Calculated properties

Calculations on a neutral silicon-site vacancy in SiBi3O7 (P6_3, No. 173) (44 atoms per supercell, pure elements as reference) with r2SCAN meta-GGA yield a formation energy of 10.20 eV.

Calculations on neutral antisite chromium on the phosphorus sublattice (9-fold site) in UCr6P4 (P-6m2, No. 187) (33 atoms per supercell, pure elements as reference) with GGA-PBEsol yield a formation energy of 2.98 eV.

With HSE06 hybrid DFT, we obtain for neutral antisite chlorine on the osmium sublattice in OsTlCl6 (R-3m, No. 166) (32 atoms per supercell, pure elements as reference) (remark: doubtful: it includes the strain energy of another functional's geometry) a formation energy of 7.35 eV.

With SevenNet-l3i5 (machine-learned potential), we obtain for a neutral interstitial oxygen atom in HfS2 (Fd-3m, No. 227) (S-rich environment, 24 atoms per supercell) a formation energy of -0.67 eV.

With r2SCAN+SOC, we obtain for neutral antisite iridium on the indium sublattice in Ir3RhIn4 (I4/mmm, No. 139) (32 atoms per supercell, pure elements as reference) (remark: doubtful: it includes the strain energy of another functional's geometry) a formation energy of 1.78 eV.

Calculations on neutral antisite gallium on the lanthanum sublattice in LaRh2CoGa4 (R-3m, No. 166) (32 atoms per supercell, pure elements as reference) with r2SCAN+SOC (remark: doubtful: it includes the strain energy of another functional's geometry) yield a formation energy of 3.57 eV.

With SOGGA, we obtain for neutral interstitial vanadium in KVS2O8 (R-3, No. 148) (36 atoms per supercell, pure elements as reference) (remark: doubtful: it includes the strain energy of another functional's geometry) a formation energy of 2.45 eV.

With SevenNet-0 (machine-learned potential), we obtain for neutral antisite indium on the tellurium sublattice in AgIn3Sb2Te2 (P-4m2, No. 115) (32 atoms per supercell, pure elements as reference) a formation energy of 1.11 eV.

Calculations on a neutral titanium-site vacancy (next to 1 Al, 12 Fe and 3 Ti) in Ti3Fe8Al (R3m, No. 160) (36 atoms per supercell, pure elements as reference) with r2SCAN meta-GGA (remark: doubtful: it includes the strain energy of another functional's geometry) yield a formation energy of 3.70 eV.

Calculations on a neutral interstitial oxygen atom in Au2CuIn2Sn (R3m, No. 160) (24 atoms per supercell, pure elements as reference) with SevenNet-0 (machine-learned potential) yield a formation energy of -1.58 eV.

Calculations on a neutral carbon-site vacancy in Zr4CuC2N (R-3m, No. 166) (32 atoms per supercell, pure elements as reference) with optPBE-vdW (remark: doubtful: it includes the strain energy of another functional's geometry) yield a formation energy of 2.35 eV.

With MACE-MPA-0 (machine-learned potential), we obtain for a neutral platinum-site vacancy (site 1 of 3) in Pt5PdGe2Si (Cm, No. 8) (27 atoms per supercell, pure elements as reference) a formation energy of 0.24 eV.

With HSE06 hybrid DFT, we obtain for a neutral sulfur-site vacancy (3-fold site) in InAlS2 (Pnma, No. 62) (32 atoms per supercell, pure elements as reference) (remark: doubtful: it includes the strain energy of another functional's geometry) a formation energy of 3.86 eV.

Calculations on a neutral palladium-site vacancy (site 4 of 5) in WPd12In3 (P4/mmm, No. 123) (32 atoms per supercell, pure elements as reference) with LAK (remark: doubtful: it includes the strain energy of another functional's geometry) yield a formation energy of 1.18 eV.

With r2SCAN meta-GGA, we obtain for neutral interstitial indium in BaInTeO6 (P312, No. 149) (27 atoms per supercell, pure elements as reference) a formation energy of -7.01 eV.

Calculations on neutral interstitial aluminum in Al6PAs5 (P-4m2, No. 115) (48 atoms per supercell, pure elements as reference) with GGA-PBEsol yield a formation energy of 3.33 eV.

With vdW-DF2, we obtain for a neutral Mg vacancy in Mg2Ga9Al (P4/mmm) (24-atom cell, from the pure elements) (remark: doubtful: it includes the strain energy of another functional's geometry) a formation energy of -0.60 eV.

With GGA-PBEsol, we obtain for a neutral iron-site vacancy in LaFe2Ga9 (P6/mmm, No. 191) (24 atoms per supercell, pure elements as reference) a formation energy of 0.99 eV.

With SevenNet-0 (machine-learned potential), we obtain for a neutral Sb-on-Au antisite (next to 1 Ga, 4 Sb and 1 Sn) in Au4GaSnSb2 (I4/mmm) (32-atom cell, from the pure elements) a formation energy of 0.05 eV.

With HSE06+D3(BJ), we obtain for neutral interstitial indium in In2Ga2Se5Te (P1, No. 1) (30 atoms per supercell, pure elements as reference) (remark: doubtful: it includes the strain energy of another functional's geometry) a formation energy of 0.78 eV.

With optB88-vdW, we obtain for a neutral Ta vacancy (next to 12 Cr, 3 Ga and 1 Ta) in Ta3Cr8Ga (P3m1) (36-atom cell, from the pure elements) (remark: doubtful: it includes the strain energy of another functional's geometry) a formation energy of 4.48 eV.

With HSE06 hybrid DFT, we obtain for a neutral tellurium-site vacancy in LiCa2NTe (P4/mmm, No. 123) (30 atoms per supercell, pure elements as reference) (remark: doubtful: it includes the strain energy of another functional's geometry) a formation energy of 4.20 eV.

With r2SCAN meta-GGA, we obtain for a neutral B interstitial in RhIn2 (I4/mcm) (24-atom cell, Rh-rich) a formation energy of 1.97 eV.

With r2SCAN meta-GGA, we obtain for a neutral Ta vacancy in TaW5Mo2 (Pbam) (32-atom cell, from the pure elements) (remark: doubtful) a formation energy of 4.76 eV.

With PET-OMAD-S (machine-learned potential), we obtain for a neutral selenium-site vacancy (site 2 of 3) in W3MoSe3Te5 (Cm, No. 8) (24 atoms per supercell, pure elements as reference) (remark: doubtful: it includes the strain energy of another functional's geometry) a formation energy of 3.36 eV.

With r2SCAN meta-GGA, we obtain for a neutral O vacancy (site 1 of 2) in SrYO (P-1) (36-atom cell, from the pure elements) a formation energy of 6.73 eV.

Calculations on neutral interstitial lanthanum in La4PdNi (P4/mcc, No. 124) (24 atoms per supercell, pure elements as reference) with r2SCAN meta-GGA (remark: doubtful: it includes the strain energy of another functional's geometry) yield a formation energy of 1.67 eV.

Calculations on a neutral aluminum-site vacancy (site 3 of 4) in IrCu2Al9 (P4/mmm, No. 123) (48 atoms per supercell, pure elements as reference) with r2SCAN meta-GGA yield a formation energy of 0.66 eV.

Calculations on a neutral Te vacancy in Ti2Te (I4/mmm) (27-atom cell, Ti-rich) with HSE06 hybrid DFT (remark: doubtful: it includes the strain energy of another functional's geometry) yield a formation energy of 2.65 eV.

With PET-OMat-S (machine-learned potential), we obtain for neutral interstitial aluminum in InAlPSb (P3m1, No. 156) (36 atoms per supercell, pure elements as reference) a formation energy of 1.27 eV.

Calculations on neutral interstitial platinum in SnPt3Se8 (C2/m, No. 12) (24 atoms per supercell, pure elements as reference) with vdW-DF-cx (remark: doubtful: it includes the strain energy of another functional's geometry) yield a formation energy of 1.68 eV.

With MACE-MPA-0 (machine-learned potential), we obtain for a neutral In-on-Ag antisite (5-fold site) in La2Ag3Zn4In (P-4m2) (30-atom cell, from the pure elements) a formation energy of -0.24 eV.